DFT results

| Compound | Space group | Case | experiment | Method | Remark | Result |
|---|---|---|---|---|---|---|
| NbMnCo4 | F-43m | - | - | r²SCAN | - | formation energy per atom -0.1 eV per atom |
| Co2AuTe4(103) slab | C2/m | nonmagnetic calculation | - | r2SCAN+rVV10 | - | E_surf 0.5 J m-2 |
| AgInSeS | Cc | - | - | r2SCAN+rVV10 | - | ρ_calc 5.37 g/cm^3; formation energy ΔE_cp relative to the most competing phases 5 meV atom⁻¹; cohesive energy of the solid 3.42 eV per atom |
| HfGe | Cmcm | - | - | r²SCAN | - | ⟨γ⟩_Wulff 1.113 J m-2; fractional area of the dominant set of symmetry-equivalent faces on the Wulff polyhedron 74 %; flatness of the Wulff polyhedron 1.02; degree of elongation of the equilibrium particle shape 1.01; Wulff shape sphericity Ψ 0.86; formation energy ΔE_f for a 5 nm crystallite -0.495 eV per atom |
| bismuth(V) fluoride | I4/m | Te replacing Bi (TeBi) | - | the study of a defect in HSE06 (with r2SCAN+rVV10's lattice and size correction) | - | HSE06 ionization energy of the deepest defect level, measured from the nearer band edge 0.70 eV; E_C − E_D of the dopant (HSE06) 0.70 eV |
| gallium germanium telluride | R-3m | - | - | HSE | - | computed direct band gap 0.91 eV |
| Ir3Si5(10-1) slab | P21/c | - | - | r²SCAN | - | E_surf 1.6 J m-2 |
| cubic Laves phase CaPt2(331) slab | - | - | - | r2SCAN+rVV10 | - | WF 3.5 eV |
| TiSn2O6 | P-421m | neutral O vacancy, O-rich | - | r²SCAN | - | defect formation enthalpy ΔH_f 4.4 eV |
| ZnNiMnO4 | Imma | - | ZnNiMnO4 (spinel, Fd-3m): saturation moment per atom 0.124 μB | r2SCAN+U | - | net spin moment 0.1 μB/atom |
| ordered Sc3Se0.5S1.5 | P21/m | - | - | r²SCAN | the magnetic order is undecided | largest atom-resolved magnetic moment 0.14 μ_B; magnetisation μ_0M 0.04 T; magnitude of the spin polarisation of the Fermi-level density of states 15 % |
| Au2SbS2 | C2/m | - | - | an optimally tuned hybrid (PBE-based) | - | tuned amount of Fock exchange in the short range 30.8 %; spread of the Wannier function used for tuning 1.31 Å² |
| Bi3InO6 | Cmc21 | - | - | HSE | - | computed band gap 3.1 eV |
| Ba2InGaO5 | Imma | N replacing O (NO) | - | the study of a defect (r2SCAN+rVV10, along one configuration coordinate) | - | Huang–Rhys parameter S of the defect center 15.9; room-temperature spectral width of the acceptor emission 0.56 eV |
| potassium yttrium diphosphate | P21/m | - | - | r²SCAN | - | shear modulus 30 GPa; Young's modulus (Y) 79 GPa |
| CdSnGeAsP(110) slab | P1 | - | - | r2SCAN+rVV10 | may be polar | E_surf 0.8 J m-2 |